Computed values

## single-layer MoS2 with 1.4 adsorbed H atoms per nm², removal of one surface atom as H2S(g), in-plane supercell area: 1.40 nm2
HSE06//r2SCAN+rVV10 results
remark: not checked against measurements; an upper bound
removal energy of the most easily removed site found, with surface species providing any ligands: -0.40 eV

## a-In–Ga–Zn–O with cation ratio In:Ga:Zn = 3:1:1, O atom (bonded to 3 In and 1 Ga; 3.35 Å from the defect) at interstitial H (charge +1; as a hydroxyl; nearest metals In at 2.5 Å, In at 2.8 Å, In at 2.9 Å, In at 3.1 Å and In at 3.1 Å)
r2SCAN meta-GGA results
remark: such values missed their lab check; a learned potential made the glass
¹⁷O quadrupole coupling constant (C_Q): 3.00 MHz
quadrupolar asymmetry parameter η_Q: 0.63

## Si(100)-(2×1), with one F on each dimer atom, etch step (*Si)2GeF2 + F2(g) → (*Si)GeF3 + *SiF (F2 breaking the Ge-Si back bond; once the site has reacted with 1 F2; Ge in place of the reacting Si atom), 1.18 nm² cell
rev-vdW-DF2//r2SCAN+rVV10 results
remark: not checked against measurements
reaction energy from the separated reactants to the product, at the best site found: -6.46 eV

## amorphous SiO2 with 4.1 OH per nm², reaction [C5H9O2]* + Hf(NMe2)4 → NMe2* + [C5H9O2]Hf(NMe2)3 (Hf(NMe2)4 = tetrakis(dimethylamido)hafnium) at a full inhibitor layer of pivalic acid (bound by tBuCOOH + OH* → C5H9O2* + H2O; 2.8 per nm²), less one molecule per cell,, 1.45 nm² cell
rev-vdW-DF2//r2SCAN+rVV10 results
remark: not checked against measurements; an unconfirmed saddle; one patch of a glass that a learned potential made; the slab has a lower form
energy of the transition state with respect to the separated reactants: 0.51 eV
reaction barrier from the adsorbed state: 1.36 eV

## cobalt disilicide (CoSi2) in Fm-3m, tantalum diffusing interstitially
optB86b-vdW on r2SCAN geometries results
remark: not checked against measurements
migration energy for three-dimensional diffusion: 2.86 eV
solution energy at the highest saddle point, relative to bulk Ta: 3.22 eV

## w-ZnO:Mg with Mg at 66.7% of cation sites, (0001) film, -2% epitaxial strain, one Mg32Zn16O48 SQS supercell
DFT (PBEsol) results
remark: not checked against measurements
cell length a: 3.202 Å
c: 5.238 Å

## gas-phase DEA reaction SnBrI + e⁻ → SnI⁻ + Br
ωB97M-V//ωB97X-D3(BJ) results
remark: not checked against measurements
thermochemical threshold E_th(0 K): 1.70 eV

## freestanding (210)-oriented film of rocksalt MgO (Fm-3m, 16 cation layers thick), cell: 2×1, cell area: 39 Å², H2O uptake: 2 per face per cell
LDA on r2SCAN+rVV10 geometries results
remark: not checked against measurements; sensitive to the arrangement of H
absolute vacuum-level difference between the two surfaces: 0.01 eV

## pristine Co(0001), trimethylaluminium adsorbed, 0.84 nm² periodic slab model
optB88-vdW//r2SCAN+rVV10 results
remark: not checked against measurements; a lower, reacted state exists; the adsorbed molecule has a nearly broken bond
molecular adsorption energy, E(surface + molecule) − E(surface) − E(molecule): -1.27 eV

## gas-phase reaction FeCpH(CO)2 → FeH(CO)2 + Cp
r2SCAN-D4//PBE0-D3(BJ) results
remark: not checked against measurements; a ground state's spin is unsure
BDE_298: 454.0 kJ/mol

## clean AlN(10-10), surface Al atom (bonded to 3 N, and to C of the adsorbate; 0.1 Å above the adsorbate-free surface's top heavy atom; one of 2 alike) beside intact adsorbed InMe3, surface concentration Γ = 1.08 nm⁻²
r2SCAN ΔSCF on r2SCAN+rVV10 geometries results
remark: its lab check passed, but had no case like this; partly dissociated, with a bond stretched by over 18%; at best metastable, as a reacted form is lower
aluminum 2p3/2 core-electron binding energy shift (ΔCEBE) from the same level in the substrate: -0.09 eV
initial-state component of the Al 2p3/2 binding energy shift with respect to the substrate line: -0.13 eV
Al 2p3/2 XPS shift due to final-state effects, measured from the substrate's own peak: 0.04 eV

## N dangling bond (backed by two Si) near the interface of Si2N2O on Si(001), 4.6 Å into the amorphous Si2N2O from interface 1, total charge 0, reaction: N-H → bare N + H on a nearby anion
HISS + transition-state theory with a kT/h prefactor results
remark: one path at one site in one model; not checked against measurements
order of magnitude, log10(k/s⁻¹), of the forward rate with zero-point vibrational energy correction at 125 °C: -23.8
order of magnitude, log10(k/s⁻¹), of the forward rate with zero-point vibrational energy correction at 400 °C: -8.6
log10 k_−1 (k_−1 in s⁻¹, reverse step, ZPE-corrected) at 125 °C: 2.5
log10 k_−1 (k_−1 in s⁻¹, reverse step, ZPE-corrected) at 400 °C: 7.0

## glassy InGaZnO4, 16 O atoms (those within 4 Å of the defect) at an O vacancy holding one H (charge -1; as H on metal; the missing O was bonded to 1 In, 1 Ga and 1 Zn; nearest metals In at 1.6 Å, Ga at 1.7 Å, Zn at 2.5 Å, Zn at 2.7 Å and Ga at 3.7 Å)
r2SCAN meta-GGA results
remark: not checked against measurements; a learned potential made the glass; metals trap two of the electrons, and in HSE06 such forms are almost never as stable as charge +1; without the cell's charged background, about 0.2 eV higher per unit of positive charge
average defect-induced change in the initial-state O 1s binding energy of the same atoms: -0.18 eV

## germanium at the Σ5 (001) twist grain boundary in body-centered cubic molybdenum, A = 0.99 nm² per solute
r2SCAN meta-GGA results
remark: this method missed its lab check
ΔE_seg for the most stable segregation site, bulk Mo substitutional reference (negative = attractive): -0.94 eV

## hydroxylated m-HfO2(-111) with 2.3 terminal and 2.3 bridging OH groups per nm², reaction O-H* + GaEt3 → O-GaEt2* + C2H6 (first ligand exchange), 1.31 nm² simulation cell
RPBE//r2SCAN+rVV10 results
remark: r2SCAN+rVV10 missed its lab check on barriers; a higher saddle may lie on the way; includes a rearrangement after desorption; other bonds change too
overall activation energy, largest rise from any state to a later one, with desorption included: 0.92 eV

## P42/nmc-phase Hf0.5Zr0.5O2 whose cation sites are 6.25% Ba and whose O sites are 3.12% vacant, the vacancies compensating the dopant, -2% biaxial strain relative to the polar phase's (111) plane, lowest-energy orientation for this phase, one Hf15Zr15Ba2O62 SQS cell
DFT-LDA results
remark: not checked against measurements; the tetragonal cell is distorted, and is tetragonal only on average
shortest pseudocubic lattice parameter: 5.056 Å
pseudocubic lattice parameter b_pc, with a_pc ≤ b_pc ≤ c_pc: 5.067 Å
largest pseudocubic lattice parameter: 5.153 Å

## a-SiO2-coated a-InGaZnO4 (model structure 2), O vacancy with added NH (charge 0; 6.3 Å into the amorphous SiO2 from the interface; nearest its centre are H at 0.5 Å, N at 0.5 Å and Si at 1.9 Å) in a stack
PBEsol on HSE06 geometries results
remark: atoms' shifts narrowly missed their lab check; one small model of the interface
initial-state O 1s binding energy shift due to the defect, for a single atom 3.5 Å from the defect centre: 0.03 eV
initial-state Si 2p binding energy shift due to the defect, for a single atom 3.7 Å from the defect centre: -0.05 eV
initial-state O 1s binding energy shift due to the defect, for a single atom 3.8 Å from the defect centre: 0.02 eV

## monoclinic gallium oxide, substitutional antimony impurity at the gallium site (Sb_{Ga}), charge +2, on the Ga site with 6 O at 1.94 to 2.07 Å, atom: O with 3 Ga at 1.93 to 2.19 Å and 1 Sb at 2.02 Å, 2.0 Å from the defect
HSE06 ΔSCF on r2SCAN geometries results
remark: such values missed their lab check
O 1s binding energy shift with respect to the corresponding site in the pristine bulk: 1.43 eV
O 1s BE shift referenced to the mean over O sites in the pristine host: 1.53 eV

## w-AlN:Gd with Gd at 16.7% of cation sites, (0001) monodomain film, in-plane biaxial strain +3%, a single quasi-random Al40Gd8N48 configuration
r2SCAN+rVV10 results
remark: this method missed its lab check
d33,eff of a clamped film along the film normal: 8.51 pm/V

## In–O bond rupture by aqueous HCl attack on indium silicate modeled as the [In(OH)3–OSi(OH)3]⁻ cluster, 3 extra explicit H2O, [preassociated etchant] = 1 M, via initial coordination of the entering group to the metal
PBE0-D3(BJ)/SMD//B3LYP-D4 results
remark: this method missed its lab check; includes the metal's uptake of water; the metal may hold too few waters; forms with a further bridge, which can be much lower, were left out
G(reactant complex) − G(separated reactants) at 25 °C: -48.9 kJ/mol
ΔG‡(TS1) vs. separated reactants (In–Cl formation, 25 °C): -37.2 kJ/mol
ΔG(INT1) at 25 °C relative to separated reactants (scissile bond intact, incoming non-water ligand coordinated to the metal): -67.8 kJ/mol
free energy at 25 °C of the second activated complex (2 hydrogen transfers) relative to the sum of the individual reactant free energies: -40.5 kJ/mol
G_rel of intermediate 2 after coordination of a new non-water ligand to the metal and before bond cleavage (25 °C, reference: separated reactants): -58.1 kJ/mol
ΔG(TS3, In–O cleavage) vs. separated reactants at 25 °C: -52.7 kJ/mol

## initially bare Ge(100), with buckled dimers (p(2×2)), after adsorbing 1.6 HF per nm², removal of one surface atom as GeF(g), 1.28 nm² cell
RPBE//r2SCAN+rVV10 results
remark: not checked against measurements; an upper bound
removal energy of the most easily removed site found, with surface species providing any ligands: 3.60 eV

## neutral N atom interacting with a neutral Ge atom in vacuum, most stable electronic state found within the spin-unrestricted approach
scalar-relativistic r2SCAN results
number of unpaired electrons (n_α − n_β) at r = 0.4 Å: 1
number of unpaired electrons (n_α − n_β) at r = 0.45 Å: 1
number of unpaired electrons (n_α − n_β) at r = 0.5 Å: 1
number of unpaired electrons (n_α − n_β) at r = 0.6 Å: 1
number of unpaired electrons (n_α − n_β) at r = 0.7 Å: 1
number of unpaired electrons (n_α − n_β) at r = 0.8 Å: 1

## neutral C atom interacting with a neutral Lu atom in vacuum, most stable electronic state found within the spin-unrestricted approach
scalar-relativistic r2SCAN results
number of unpaired electrons (n_α − n_β) at r = 0.2 Å: 3
number of unpaired electrons (n_α − n_β) at r = 0.3 Å: 1
number of unpaired electrons (n_α − n_β) at r = 0.35 Å: 1
number of unpaired electrons (n_α − n_β) at r = 0.4 Å: 1
number of unpaired electrons (n_α − n_β) at r = 0.45 Å: 1
number of unpaired electrons (n_α − n_β) at r = 0.5 Å: 1

## pristine Cu(111), reaction RuCpEt(CO)2 → C9H9O2Ru* + H* (by C-H scission; RuCpEt(CO)2 = dicarbonyl(cyclopentadienyl)(ethyl)ruthenium), A = 0.88 nm², P = 10 Pa
transition-state theory on r2SCAN+rVV10 results
remark: this method missed its lab check on sticking probabilities; a lower path may exist; assumes that the H is carried off; with estimated vibrations
log10 of the site-normalized net reaction rate in s⁻¹ at 150 °C, with competing channels neglected: -5.2
log10 of the site-normalized net reaction rate in s⁻¹ at 250 °C, with competing channels neglected: -4.6
log10 of the site-normalized net reaction rate in s⁻¹ at 350 °C, with competing channels neglected: -4.1
log10 of the site-normalized net reaction rate in s⁻¹ at 450 °C, with competing channels neglected: -3.8